{"compound": "Y2AtCl2", "space_group": "C2/m", "method": "r2SCAN+rVV10", "hole effective mass along the b axis [m_e]": 6.0, "a-axis hole effective mass [m_e]": 7.1, "hole effective mass perpendicular to the ab plane [m_e]": 39}
{"compound": "CuMg5O6", "space_group": "C2/m", "method": "DFT-r2SCAN", "hole band mass in a direction inclined at 4° to [100] [m_e]": 12, "hole effective mass along the b axis [m_e]": 30}
{"compound": "KBa2PaS5", "space_group": "Immm", "method": "r2SCAN+rVV10", "hole effective mass along the b axis [m_e]": 0.53, "a-axis hole effective mass [m_e]": 8.1, "hole effective mass along the c axis [m_e]": 13}
{"compound": "Rb2TiCl5F", "space_group": "I4mm", "method": "r2SCAN+rVV10", "hole effective mass m_h* in the (001) plane [m_e]": 2.0, "hole effective mass along the c axis [m_e]": 1.8}
{"compound": "Cs3NaOs2O8", "space_group": "P-3m1", "method": "DFT-r2SCAN", "hole effective mass m_h* in the (001) plane [m_e]": 16, "hole effective mass along the c axis [m_e]": 21}
{"compound": "KPO3NH3", "space_group": "P2_1/c", "method": "DFT-r2SCAN", "hole band mass in a direction inclined at 11° to [100] [m_e]": 30}
{"compound": "C13H9FO3", "space_group": "P-1", "method": "r2SCAN+rVV10", "hole effective mass m_h* at 6° to the [11−1] axis [m_e]": 2.7, "hole band mass in a direction inclined at 15° to [100] [m_e]": 9.1, "hole effective mass m_h* at 24° to the [111] axis [m_e]": 30}
{"compound": "Cs2TiGe3O9", "space_group": "P63/m", "method": "DFT-r2SCAN", "hole effective mass m_h* in the (001) plane [m_e]": 11, "hole effective mass along the c axis [m_e]": 2.1}
{"compound": "La2ZnSe4", "space_group": "P2_1/m", "method": "r2SCAN+rVV10", "hole effective mass along the b axis [m_e]": 0.21, "a-axis hole effective mass [m_e]": 2.2, "hole effective mass perpendicular to the ab plane [m_e]": 2.3}
{"compound": "Hg2BeTe3", "space_group": "Cmc2_1", "method": "r2SCAN+rVV10", "a-axis hole effective mass [m_e]": 0.27, "hole effective mass along the b axis [m_e]": 0.59, "hole effective mass along the c axis [m_e]": 0.96}
{"compound": "CsTb2Ag3Se5", "space_group": "Cmcm", "method": "r2SCAN+rVV10", "a-axis hole effective mass [m_e]": 0.24, "hole effective mass along the c axis [m_e]": 0.97, "hole effective mass along the b axis [m_e]": 1.9}
{"compound": "NaLiTeF6", "space_group": "P4_2nm", "method": "DFT-r2SCAN", "hole effective mass m_h* in the (001) plane [m_e]": 4.3, "hole effective mass along the c axis [m_e]": 44}